With r2SCAN+rVV10, we obtain for an O atom (in C12H9Co2O6; bonded to C; O-C 1.14 Å; one of 2 alike) of reacted dicobalt hexacarbonyl tert-butylacetylene (split into C12H9Co2O6 (on O and Ru) and H (on Ru)) on Ru(0001)-(2×2) with 0.25 ML of O in hcp sites (adsorption density 0.57 nm⁻²) (remark: other products may be lower) a height above the topmost non-hydrogen atom of the adsorbate-free surface of 4.0 Å.

With HSE06, we obtain for Zn+Mo co-substituted ZrO₂ with the tetragonal P42/nmc structure (cation-site fractions: 6.25% Zn, 6.25% Mo) (stress-free, Zr₂₈Zn₂Mo₂O₆₄ SQS supercell, one configuration) (remark: not checked against measurements; the tetragonal cell is distorted, and is tetragonal only on average) a minimum pseudocubic lattice parameter of 5.077 Å, a bpc (apc ≤ bpc ≤ cpc) of 5.098 Å and a longest pseudocubic lattice constant of 5.214 Å.

With r2SCAN on HSE06 geometries, we obtain for Ga on As's site next to Si on As's site in zinc-blende GaAs in F-43m (charge +1, spin 1, about Cs symmetry, nucleus: Si with 4 Ga at 2.36 to 2.45 Å, part of the defect, 4.05 Å from the atom with the most spin) (remark: the ground state is unsure) a Voronoi spin population of the atom of 0.005 electrons.

Calculations on Pca2₁ ZrO₂ ((101) film at -1% in-plane biaxial strain, single-domain switching, polar and nonpolar (spacer) layers trading places) with HSE06 on r2SCAN+rVV10 geometries (remark: another path to the same state is lower) yield a theoretical band gap Eg (at the transition state) of 5.96 eV.

Calculations on a Ga atom (bonded to 4 O; 2.74 Å from the defect) at interstitial H (charge -1; as H on metal; nearest metals Zn at 1.7 Å, Ga at 1.8 Å, Zn at 2.6 Å, Ga at 2.7 Å and Zn at 2.7 Å) in gallium zinc oxide (amorphous, 1 Ga per 1 Zn) with HSE06 on r2SCAN geometries (remark: such values missed their lab check; a learned potential made the glass; usually not the lowest form at this charge) yield a C_Q(⁷¹Ga) of -16.3 MHz.

Calculations on the reaction WO2* → WO* + O* on Si-terminated tetragonal WSi2(112) precovered with 16.9 Si per nm² (1.24 nm² cell) with r2SCAN+rVV10//rev-vdW-DF2 (remark: the same calculation in rev-vdW-DF2 missed its lab check on clean surfaces' barriers; the surface itself rearranges; the layer rearranges into a lower form than its reference; the layer has a lower arrangement that the search missed) yield a reverse barrier height, Eb,rev, from products at infinite separation on the surface of 1.18 eV.

With rev-vdW-DF2//r2SCAN+rVV10, we obtain for the reaction ZrH* + F* + H2(g) → ZrH2* + HF(g) at a top Zr atom (originally bonded to 6 F; already out on the surface, 6.4 Å from its lattice site) on fluorinated monoclinic ZrO2(-111), with 18.0 F per nm² (in a rebuilt form of the surface, 1.33 nm² cell) (remark: not checked against measurements; includes a rearrangement of the surface; the surface has many rebuilt forms, and lower ones may exist; the surface is metastable, as it has a lower form) a reaction energy of the ligand's uptake of 1.72 eV.

With r2SCAN on r2SCAN+rVV10 geometries, we obtain for intact adsorbed AlMe3 on adsorbate-free W(110) (adsorption density 0.88 nm⁻²) (remark: at best metastable, as a reacted form is lower) a work function of the adsorbate-covered surface of 4.23 eV.